| Compound | Space group | Case | Method | Remark | Result | observed |
|---|---|---|---|---|---|---|
| ordered Si0.5Ge0.5 | P63/mmc | - | r2SCAN meta-GGA | - | longitudinal sound speed in the polycrystalline material 5.152 km s⁻¹; aggregate shear-wave velocity VS 2.637 km s⁻¹; Debye temperature from elastic constants 336.5 K | - |
| tetragonal BaTiO3 | P4mm | -1.5% biaxial strain in the (100) plane | B3LYP | - | calculated minimum vertical band gap 3.804 eV | unstrained BaTiO3 (P4mm): smallest direct gap 3.05 eV (298 K, optical absorption) |
| ordered In0.75Ga0.25Te | - | sheet, biaxially strained in plane by -1.5% | PBE+D3(BJ) | doubtful | ionization potential (IP) 5.5 eV | - |
| ordered Hf0.75Ti0.25N | Pm-3m | (001)-plane biaxial strain: +3% | r2SCAN meta-GGA | doubtful | strain energy per atom 35.12 meV/atom | - |